First-principles data

DFT-LDA gives alpha-quartz germanium oxide (remark: doubtful: it includes the strain energy of another functional's geometry) a ΔHf of -1.9 eV atom⁻¹. Experimentally, it has a formation enthalpy of -552.3 kJ/mol, or -1.908 eV/atom (hexagonal, 298 K).

PET-OMAD-S (machine-learned potential) gives CuPt-ordered InAlP2 [R3m] a ΔHf of -0.4 eV atom⁻¹.

rev-vdW-DF2 predicts that a sheet of AlB5N6 [Cm] (1 layer) has a ΔHf of -1.1 eV atom⁻¹.

DFT (PBEsol) predicts that Ni3Fe2 [Immm] (remark: doubtful: it includes the strain energy of another functional's geometry) has a ΔHf of 0.0 eV atom⁻¹.

DFT (PBE) predicts that SnPb3Ge4Si4 [P1] (remark: doubtful: it includes the strain energy of another functional's geometry) has a ΔHf of 0.2 eV atom⁻¹.

rev-vdW-DF2 gives 1T-HfS2 [P-3m1] a ΔHf of -1.8 eV atom⁻¹.

DFT (PBE) gives Y2Sc2In2GaN7 [Imm2] (remark: doubtful: it includes the strain energy of another functional's geometry) a ΔHf of -0.9 eV atom⁻¹.

DFT (PBEsol) gives SnZrHf2O8 [P1] a ΔHf of -3.1 eV atom⁻¹.

WC predicts that alpha-nickel sulphide (remark: doubtful: it includes the strain energy of another functional's geometry) has a ΔHf of -0.4 eV atom⁻¹. In experiments on it, the formation enthalpy is -92.8 kJ/mol (NiAs type, 298 K).

DFT (PBEsol) gives Au3Cu3Ni2 [P2/m] (remark: doubtful: it includes the strain energy of another functional's geometry) a ΔHf of 0.0 eV atom⁻¹.

PBE+D3(BJ) gives a sheet of MgZnCl4 [C2/m] (1 layer) a ΔHf of -1.5 eV atom⁻¹.

DFT (PBEsol) gives Hf5NbN6 [C2/m] a ΔHf of -1.8 eV atom⁻¹.

PET-MAD-S 1.6 (machine-learned potential) predicts that a freestanding sheet of alpha-tin(II) selenide [Pnma] (1 layer thick) (remark: doubtful: it includes the strain energy of another functional's geometry) has a ΔHf of -0.4 eV atom⁻¹.

DFT (PBE) predicts that Si5C [Imm2] (remark: doubtful: it includes the strain energy of another functional's geometry) has a ΔHf of 0.1 eV atom⁻¹.

DFT (PBEsol) gives Cu4Co [C2/m] a ΔHf of 0.1 eV atom⁻¹.

PET-OMat-S+D3(BJ) (machine-learned potential) predicts that Sn3ZrHfS5Se5 [P3m1] has a ΔHf of -0.9 eV atom⁻¹.